{"formula": "Sc7As2Te2", "sg": "Imm2", "case": "(010) surface", "xc": "r²SCAN", "adsorption energy of intact H2O (r²SCAN) [eV]": -1.22}
{"formula": "La3AsS3(100) surface", "sg": "P213", "xc": "r²SCAN", "adsorption energy of intact H2O (r²SCAN) [eV]": -1.08}
{"formula": "Cu6TiVSe8", "sg": "F-43m", "case": "(100) surface", "xc": "r²SCAN", "adsorption energy of intact H2O (r²SCAN) [eV]": -0.95}
{"formula": "Mn2Ga3(121) surface", "sg": "P4/m", "xc": "r²SCAN", "adsorption energy of intact H2O (r²SCAN) [eV]": -0.44}
{"formula": "GdNiC2(111) surface", "sg": "Amm2", "xc": "r²SCAN", "adsorption energy of intact H2O (r²SCAN) [eV]": -0.84}
{"formula": "ZrAuZn(0001) surface", "sg": "P63/mmc", "xc": "r²SCAN", "adsorption energy of intact H2O (r²SCAN) [eV]": -1.04}
{"formula": "Pt8Si2P(201) surface", "sg": "C2/m", "xc": "r²SCAN", "adsorption energy of intact H2O (r²SCAN) [eV]": -0.66}
{"formula": "D022 HfAl3(112) surface", "xc": "r²SCAN", "adsorption energy of intact H2O (r²SCAN) [eV]": -0.86}
{"formula": "B19 TiPd(001) surface", "sg": "Pmma", "xc": "r²SCAN", "adsorption energy of intact H2O (r²SCAN) [eV]": -0.65}
{"formula": "PdTl2As(0001) surface", "sg": "R3m", "xc": "r²SCAN", "adsorption energy of intact H2O (r²SCAN) [eV]": -0.12}
{"formula": "Pd2Tl(210) surface", "sg": "Pnma", "xc": "r²SCAN", "adsorption energy of intact H2O (r²SCAN) [eV]": -0.35}
{"formula": "Hf3Ti7Ga3Sb3(0001) surface", "sg": "P-62m", "xc": "r²SCAN", "adsorption energy of intact H2O (r²SCAN) [eV]": -0.98}
{"formula": "In5Se", "sg": "C2/m", "case": "(20-1) surface", "xc": "r²SCAN", "adsorption energy of intact H2O (r²SCAN) [eV]": -0.34}
{"formula": "CsCd3Sn2(001) surface", "sg": "C2/m", "xc": "r²SCAN", "adsorption energy of intact H2O (r²SCAN) [eV]": -0.59}
{"formula": "Hf3Sb", "sg": "I-4", "case": "(110) surface", "xc": "r²SCAN", "adsorption energy of intact H2O (r²SCAN) [eV]": -0.97}
{"formula": "Ti3SiN2", "sg": "P63/mmc", "case": "(10-10) surface", "xc": "r²SCAN", "adsorption energy of intact H2O (r²SCAN) [eV]": -0.75}